Simulation summary

DD-r²SCAN gives fluorine replacing oxygen in disilicon dinitride oxide (Si$_{2}$N$_{2}$O) (Cmc2$_{1}$) (total spin moment of 1 μB in the 0 charge state and 0 μB in the -1 charge state, with a metastable structure in the 0 charge state) (remark: one charge is never the lowest (negative U); it has rearranged away from the named sites) a transition level ε(−/0) measured from the VBM of 4.14 eV and a transition level ε(−/0) measured down from the CBM of 3.91 eV.
DD-r²SCAN predicts that lithium replacing zinc next to nitrogen replacing oxygen in indium gallium zinc oxide (InGaZnO$_{4}$) (P2/m) (cation-ordered structure, O site coordinated by 2 Ga + 2 Zn, average distance 2.03 Å, total magnetic moment 2 μB for q = +2 and 1 μB for q = +1, metastable configuration for q = +1) (remark: one charge is never the lowest (negative U)) has a transition level ε(+/2+) measured from the VBM of 1.84 eV and a transition level ε(+/2+) measured down from the CBM of 2.24 eV.
DFT (r2SCAN) gives boron at an interstitial site in cubic diamond (carbon) (total spin moment of 0 μB in the -1 charge state and 1 μB in the -2 charge state, with a metastable structure in the -1 charge state) (remark: the same atoms are lower as another defect; one charge would lose its carrier to a band; this method missed its lab check) a transition level ε(2−/−) measured from the VBM of 4.38 eV and a transition level ε(2−/−) measured down from the CBM of -0.03 eV.
r²SCAN with HSE06 band edges + a polaron self-interaction correction gives boron replacing aluminum in wurtzite aluminium nitride (P6$_{3}$mc) (remark: the host's gap may be too narrow) a transition level ε(0/+) measured from the VBM of 0.86 eV and a transition level ε(0/+) measured down from the CBM of 4.74 eV.
DFT (r2SCAN) gives an oxygen interstitial in rutile tin(IV) oxide (P4$_{2}$/mnm) (total magnetic moment 1 μB for q = +1 and 0 μB for q = 0) (remark: one charge would lose its carrier to a band; this method missed its lab check) a transition level ε(0/+) measured from the VBM of -0.01 eV and a transition level ε(0/+) measured down from the CBM of 1.79 eV.
PBEsol on r²SCAN geometries gives an extra antimony atom in organosilicate glass (SiCOH) with one methyl group per three Si (mean over the most stable site of each cell) (remark: not checked against measurements; the glass is a bond-switching model) a transition level ε(+/2+) measured from the VBM of 0.31 eV, a transition level ε(0/+) measured from the VBM of 2.38 eV and a transition level ε(−/0) measured from the VBM of 4.35 eV.
DD-RSH-CAM gives tin replacing selenium in alpha-germanium(II) selenide (Pnma) (remark: a charge may not be stable) a transition level ε(2+/4+) measured from the VBM of 0.19 eV and a transition level ε(2+/4+) measured down from the CBM of 1.12 eV.
G0W0 from r²SCAN + r²SCAN relaxation energies gives Pt on Pb's site in Pb2ZrTiO6 (R3m) (on the 3a site with 9 O neighbours at a mean 2.77 Å) (remark: spin-orbit coupling matters here, and is left out; less sure for a partly filled d or f shell; a charge may not be stable; the host's gap is unsure; not converged with the cell's size; not checked against measurements) a transition level ε(2+/3+) measured from the VBM of 0.36 eV.
DD-RSH-CAM predicts that platinum replacing boron in Al$_{7}$BN$_{8}$ (Cm) (ordered phase of the alloy) (remark: spin-orbit coupling matters here, and is left out; less sure for a partly filled d or f shell) has a transition level ε(+/2+) measured from the VBM of 0.72 eV, a transition level ε(+/2+) measured down from the CBM of 5.18 eV, a transition level ε(0/+) measured from the VBM of 1.81 eV, a transition level ε(0/+) measured down from the CBM of 4.09 eV, a transition level ε(−/0) measured from the VBM of 2.73 eV and a transition level ε(−/0) measured down from the CBM of 3.17 eV.
HSE06 on r²SCAN geometries gives an extra cadmium atom in porous organosilicate glass (SiCOH) with a 2:3 methyl-to-Si ratio (mean over the most stable site of each cell) (remark: not checked against measurements; the glass is a bond-switching model) a transition level ε(+/2+) measured from the VBM of 2.14 eV and a transition level ε(0/+) measured from the VBM of 2.45 eV.
hybrid DFT (HSE06) predicts that a vacancy of Pt beside an adatom of H in free-standing monolayer 1T-PtSe2 (remark: depends on the cell's size; the same atoms are lower as another defect; such values missed their lab check) has a transition level ε(−/0) measured from the VBM of 1.41 eV, a transition level ε(−/0) measured down from the CBM of 0.57 eV and a defect level ε(0/-1) with respect to the vacuum level of -4.72 eV.
hybrid DFT (HSE06) predicts that tantalum replacing gallium in luzonite Ga$_{0.75}$Al$_{0.25}$As (P$\bar{4}$3m) (ordered phase of the alloy) (remark: spin-orbit coupling matters here, and is left out; less sure for a partly filled d or f shell; a charge may not be stable) has a transition level ε(+/2+) measured from the VBM of 0.19 eV and a transition level ε(+/2+) measured down from the CBM of 1.48 eV.